DFT results

## S diffusion along the Σ13 (320)[001] symmetric tilt grain boundary in fcc Cu
DFT-PBEsol results
remark: the same calculation in r2SCAN missed its lab check
vacancy-mediated migration barrier of substitutional S on Cu sites along [001], as an S–vacancy pair: 0.74 eV
vacancy-mediated migration barrier of substitutional S on Cu sites along [2-30], as an S–vacancy pair: 1.32 eV

## S diffusion along the coincidence interface of Cu(111) with Al-terminated wurtzite AlN(0001), matched at 13:9 surface cells, rotated by 13.9°, AlN strained by -2.2% and -2.2%
DFT-PBEsol results
remark: the same calculation in r2SCAN missed its lab check; an idealized interface
vacancy-mediated migration barrier of substitutional S on Cu sites along [-101], as an S–vacancy pair: 1.27 eV
vacancy-mediated migration barrier of substitutional S on Cu sites along [1-21], as an S–vacancy pair: 1.27 eV
S interstitial(cy) migration barrier along [-101]: 0.58 eV
S interstitial(cy) migration barrier along [1-21]: 0.58 eV